Calculated properties

GGA-PBE run on ordered In0.5Al0.5As0.75P0.25 (Fmm2), neutral vacant As site (site 2 of 2), 40-atom cell, μi = μi(pure element) finished: E_form = 2.98 eV
PBE+D3(BJ) run on Al2Se2ClBr (Pmm2), neutral Li interstitial, under -1.2% of biaxial strain in the (001) plane (on the ordered crystal's own axes), 24-atom cell, from the pure elements finished: E_form = -0.53 eV
r2SCAN meta-GGA run on LaScAl2O6 (Imm2), neutral Sc-on-La antisite, 40-atom cell, from the pure elements finished: E_form = 0.86 eV
r2SCAN meta-GGA run on Zr8CN7 (P-1), neutral C interstitial, 32-atom cell, from the pure elements (remark: doubtful: it includes the strain energy of another functional's geometry) finished: E_form = 4.32 eV
optB88-vdW run on ordered In0.4Ga0.2Al0.4As (Cm), neutral vacant As site (next to 3 Al and 1 In), 30-atom cell, μi = μi(pure element) (remark: doubtful: it includes the strain energy of another functional's geometry) finished: E_form = 3.07 eV
GGA-PBEsol run on CuPt-ordered GaAs0.5Sb0.5 (R3m), neutral vacant As site, 28-atom cell, μi = μi(pure element) finished: E_form = 2.53 eV
SevenNet-0+D3(BJ) (machine-learned potential) run on GaAlNP (P3m1), neutral vacant Ga site (next to 1 N and 3 P), (0001) biaxial strain ε = -1% (indexed on the ordered crystal's axes), 32 atoms per cell, elemental reference states finished: E_form = 0.03 eV
BLYP+D3(BJ) run on Sn3S2Se4 (P3m1), neutral S vacancy (site 1 of 2), 36-atom cell, from the pure elements (remark: doubtful: it includes the strain energy of another functional's geometry) finished: E_form = 1.84 eV
SevenNet-0 (machine-learned potential) run on CsAlO2 (Fd-3m), neutral O vacancy, 32-atom cell, from the pure elements finished: E_form = 6.78 eV
GGA-PBEsol run on Ti2InN3 (P-3m1), neutral In-on-Ti antisite, 24-atom cell, from the pure elements finished: E_form = 5.52 eV
PBE+D3(BJ) run on WMoS2Se2 (Cm), neutral Mo-on-W antisite (next to 2 S and 4 Se), 24-atom cell, from the pure elements finished: E_form = -0.33 eV
DFT-LDA run on Si2CGe (R3m), neutral Ge on the Si site (next to 4 C), 32-atom cell, μi = μi(pure element) (remark: doubtful: it includes the strain energy of another functional's geometry) finished: E_form = 0.75 eV
GGA-PBE run on Pt5InPb (P4/mmm), neutral vacant In site, 28-atom cell, μi = μi(pure element) finished: E_form = 2.49 eV
GGA-PBE run on ordered Mg0.25Cd0.25Zn0.5S (P3m1), neutral vacant Zn site (site 1 of 2), 32-atom cell, μi = μi(pure element) finished: E_form = 4.10 eV
r²SCAN+D3(BJ)-ATM run on Mg2BiSb3O12 (Cmm2), neutral Mg vacancy (site 1 of 2), 36-atom cell, from the pure elements finished: E_form = 10.84 eV
optB86b-vdW run on Si2GeSn (P-4m2), neutral Sn interstitial, under +2% of biaxial strain in the (001) plane, 32-atom cell, from the pure elements (remark: doubtful: it includes the strain energy of another functional's geometry) finished: E_form = 3.20 eV
r2SCAN meta-GGA run on Zr2CSi (Pmc2_1), neutral interstitial Si, 32-atom cell, μi = μi(pure element) (remark: doubtful: it includes the strain energy of another functional's geometry) finished: E_form = 2.67 eV
PET-OMat-S (machine-learned potential) run on WCr2P3 (P-6m2), neutral vacant P site (next to 6 Cr), 24-atom cell, μi = μi(pure element) finished: E_form = 2.54 eV
MACE-MPA-0+D3(BJ) (machine-learned potential) run on WSTe (P-6m2), neutral vacant Te site, 24-atom cell, μi = μi(pure element) finished: E_form = 1.49 eV
optB88-vdW run on C49 titanium disilicide (Cmcm), neutral vacant Ti site, Si-rich case, periodic cell with 30 atoms (remark: doubtful: it includes the strain energy of another functional's geometry) finished: E_form = 1.15 eV
r2SCAN meta-GGA run on IrCoCu2Al4 (Cmm2), neutral Al vacancy (site 3 of 3), 32-atom cell, from the pure elements finished: E_form = 2.94 eV
r²SCAN+SOC run on MoPt2-type WPt2, neutral vacant W site, Pt-rich case, periodic cell with 27 atoms (remark: doubtful: it includes the strain energy of another functional's geometry) finished: E_form = 1.37 eV
PET-MAD-S 1.6 (machine-learned potential) run on AgCd (Pm-3m), neutral vacant Cd site, Ag-rich case, periodic cell with 32 atoms finished: E_form = 0.82 eV
SevenNet-0 (machine-learned potential) run on SnSi2Ge3 (P3m1), neutral vacant Si site (site 2 of 2), 24-atom cell, μi = μi(pure element) finished: E_form = 1.25 eV
MACE-MPA-0 (machine-learned potential) run on Na2Be3S4 (P-6m2), neutral vacant Na site (12-fold site), 27-atom cell, μi = μi(pure element) finished: E_form = 1.82 eV
PET-OMat-S (machine-learned potential) run on ordered NbAs0.5P0.5 (Imm2), neutral vacant P site, 36-atom cell, μi = μi(pure element) finished: E_form = 4.11 eV
GGA-PBEsol run on Si3CGe2 (I-4m2), neutral C on the Ge site, 30-atom cell, μi = μi(pure element) finished: E_form = -0.05 eV
PBE+D3(BJ) run on InGaAl2N4 (I-4), neutral Ga vacancy, 40-atom cell, from the pure elements (remark: doubtful: it includes the strain energy of another functional's geometry) finished: E_form = 7.23 eV
rSCAN run on ordered In0.5Al0.5P0.5As0.5 (R3m), neutral In on the P site, 28-atom cell, μi = μi(pure element) (remark: doubtful: it includes the strain energy of another functional's geometry) finished: E_form = 3.63 eV
PET-OMAD-S (machine-learned potential) run on Ge3C (P3m1), neutral vacant C site (site 1 of 2), C-rich case, periodic cell with 32 atoms finished: E_form = 0.23 eV
r2SCAN meta-GGA run on InAu7O4 (C2/m), neutral Au vacancy (site 4 of 4), 36-atom cell, from the pure elements finished: E_form = -0.22 eV
SevenNet-0 (machine-learned potential) run on In4Al2P3Sb3 (P3m1), neutral vacant Sb site (next to 3 Al and 1 In), 36-atom cell, μi = μi(pure element) finished: E_form = 2.34 eV